Calculations on RbTlGeOSeS (C2/m) with r2SCAN+rVV10 shifted to the HSE06 gap yield a direct absorption onset at α = 1 μm⁻¹ of 2.97 eV, a computed energy difference ΔE (absorption onset minus band gap) of 0.15 eV, a direct absorption onset at α = 10 μm⁻¹ of 3.63 eV, a linear absorption coefficient (direct transitions, 589 nm) of 0.00 per μm and a limiting efficiency of a 0.5-micrometre-thick solar cell based on the direct absorption spectrum of 5.0 %.
With r2SCAN shifted to the HSE06 gap, we obtain for Ce3MnGaS7 (P63) a direct absorption onset at α = 1 μm⁻¹ of 3.05 eV, a computed energy difference ΔE (absorption onset minus band gap) of 0.07 eV, a direct absorption onset at α = 10 μm⁻¹ of 3.88 eV, a linear absorption coefficient (direct transitions, 589 nm) of 0.00 per μm and a limiting efficiency of a 0.5-micrometre-thick solar cell based on the direct absorption spectrum of 3.2 %.